First-principles data

We ran GGA-PBEsol on Si-doped polar orthorhombic HfO$_{2}$ (Pca2₁) with Si on 3.12% of cation sites (stress-free, one quasi-random Hf31SiO64 cell, single domain, axis 1 the long one and 3 along the polarization as counted from fluorite) (remark: not checked against measurements) and found that its piezoelectric strain coefficient d$_{33}$ is -2.0 pm/V, its piezoelectric strain coefficient d$_{31}$ is -4.6 pm/V, its piezoelectric strain coefficient d$_{32}$ is -1.7 pm/V, its piezoelectric strain coefficient d$_{15}$ is -5.3 pm/V, its piezoelectric strain coefficient d$_{24}$ is 9.6 pm/V and its d33,f (clamped film, along c) is -3.80 pm/V. We ran GGA-PBEsol on wurtzite GaN doped with 16.7% Lu on the cation sites (stress-free, one quasi-random Ga40Lu8N48 cell, single domain) (remark: the same calculation in r2SCAN+rVV10 missed its lab check) and found that its piezoelectric strain coefficient d$_{33}$ is 6.6 pm/V, its piezoelectric strain coefficient d$_{31}$ is -3.0 pm/V, its piezoelectric strain coefficient d$_{15}$ is -3.8 pm/V and its d33,f (clamped film, along c) is 4.33 pm/V. When wurtzite Al$_{0.67}$Sc$_{0.33}$N doped with 16.7% La on the cation sites (stress-free, one quasi-random Al24Sc16La8N48 cell, single domain) is calculated with HSE06 (remark: the same calculation in r2SCAN+rVV10 missed its lab check), the piezoelectric strain coefficient d$_{33}$ is 21.9 pm/V, the piezoelectric strain coefficient d$_{31}$ is -9.6 pm/V, the piezoelectric strain coefficient d$_{15}$ is -6.3 pm/V and the d33,f (clamped film, along c) is 10.58 pm/V. We ran HSE06 on zirconium-doped wurtzite AlN (18.8% of the cation sites) with 6.25% compensating cation vacancies (stress-free, one quasi-random Al36Zr9N48 cell, single domain) (remark: the same calculation in r2SCAN+rVV10 missed its lab check) and found that its piezoelectric strain coefficient d$_{33}$ is 11.9 pm/V, its piezoelectric strain coefficient d$_{31}$ is -4.3 pm/V, its piezoelectric strain coefficient d$_{15}$ is -2.9 pm/V and its d33,f (clamped film, along c) is 7.91 pm/V. When polar orthorhombic (Pca21) Hf0.5Zr0.5O2 with Mg on 3.12% of the cation sites and W on 3.12% of the cation sites (stress-free, one quasi-random Hf15Zr15MgWO64 cell, single domain, axis 1 the long one and 3 along the polarization as counted from fluorite) is calculated with r²SCAN (remark: not checked against measurements), the piezoelectric strain coefficient d$_{33}$ is -1.9 pm/V, the piezoelectric strain coefficient d$_{31}$ is -6.5 pm/V, the piezoelectric strain coefficient d$_{32}$ is -2.0 pm/V, the piezoelectric strain coefficient d$_{15}$ is -5.0 pm/V, the piezoelectric strain coefficient d$_{24}$ is 7.4 pm/V and the d33,f (clamped film, along c) is -4.08 pm/V. When wurtzite GaN doped with 16.7% Y on the cation sites (stress-free, one quasi-random Ga40Y8N48 cell, single domain) is calculated with r²SCAN (remark: the same calculation in r2SCAN+rVV10 missed its lab check), the piezoelectric strain coefficient d$_{33}$ is 7.2 pm/V, the piezoelectric strain coefficient d$_{31}$ is -3.2 pm/V, the piezoelectric strain coefficient d$_{15}$ is -4.3 pm/V and the d33,f (clamped film, along c) is 4.60 pm/V. When polar o-phase HfO$_{2}$ with Zr on 50% of cation sites, the dopants occupying neighbouring cation planes one after another, perpendicular to the Pca2_1 c axis (stress-free, Hf16Zr16O64 cell, single domain, axis 1 the long one and 3 along the polarization as counted from fluorite) is calculated with r2SCAN+rVV10 (remark: not checked against measurements), the piezoelectric strain coefficient d$_{33}$ is -2.3 pm/V, the piezoelectric strain coefficient d$_{31}$ is -2.4 pm/V, the piezoelectric strain coefficient d$_{32}$ is -2.4 pm/V, the piezoelectric strain coefficient d$_{15}$ is -2.5 pm/V, the piezoelectric strain coefficient d$_{24}$ is 7.4 pm/V and the d33,f (clamped film, along c) is -3.86 pm/V. We ran r²SCAN on Sr and Sn co-doped wurtzite AlN (8.33% and 8.33% of cation sites, respectively) (stress-free, one quasi-random Al40Sr4Sn4N48 cell, single domain) (remark: the same calculation in r2SCAN+rVV10 missed its lab check) and found that its piezoelectric strain coefficient d$_{33}$ is 5.7 pm/V, its piezoelectric strain coefficient d$_{31}$ is -2.5 pm/V, its piezoelectric strain coefficient d$_{15}$ is -4.1 pm/V and its d33,f (clamped film, along c) is 4.03 pm/V. When Ca and Hf co-doped wurtzite AlN (12.5% and 12.5% of cation sites, respectively) (stress-free, one quasi-random Al36Ca6Hf6N48 cell, single domain) is calculated with r2SCAN+rVV10 (remark: this method missed its lab check), the piezoelectric strain coefficient d$_{33}$ is 12.8 pm/V, the piezoelectric strain coefficient d$_{31}$ is -4.9 pm/V, the piezoelectric strain coefficient d$_{15}$ is -3.1 pm/V and the d33,f (clamped film, along c) is 7.99 pm/V. We ran LDA on Ca and Hf co-doped wurtzite Al$_{0.75}$Sc$_{0.25}$N (4.17% and 4.17% of cation sites, respectively) (stress-free, one quasi-random Al32Sc12Hf2Ca2N48 cell, single domain) (remark: the same calculation in r2SCAN+rVV10 missed its lab check) and found that its piezoelectric strain coefficient d$_{33}$ is 24.1 pm/V, its piezoelectric strain coefficient d$_{31}$ is -9.0 pm/V, its piezoelectric strain coefficient d$_{15}$ is -3.3 pm/V and its d33,f (clamped film, along c) is 12.33 pm/V. When wurtzite GaN with La on 25% of the cation sites (stress-free, one quasi-random Ga36La12N48 cell, single domain) is calculated with LDA (remark: the same calculation in r2SCAN+rVV10 missed its lab check), the piezoelectric strain coefficient d$_{33}$ is 9.5 pm/V, the piezoelectric strain coefficient d$_{31}$ is -5.5 pm/V, the piezoelectric strain coefficient d$_{15}$ is -11.6 pm/V and the d33,f (clamped film, along c) is 4.81 pm/V. We ran r²SCAN on Ca,Mo-codoped polar orthorhombic ZrO$_{2}$ (Pca2₁) with 3.12% Ca and 3.12% Mo on the cation sites (stress-free, one quasi-random Zr30CaMoO64 cell, single domain, axis 1 the long one and 3 along the polarization as counted from fluorite) (remark: not checked against measurements) and found that its piezoelectric strain coefficient d$_{33}$ is -2.6 pm/V, its piezoelectric strain coefficient d$_{31}$ is -9.7 pm/V, its piezoelectric strain coefficient d$_{32}$ is -3.4 pm/V, its piezoelectric strain coefficient d$_{15}$ is -6.1 pm/V, its piezoelectric strain coefficient d$_{24}$ is 9.1 pm/V and its d33,f (clamped film, along c) is -5.63 pm/V.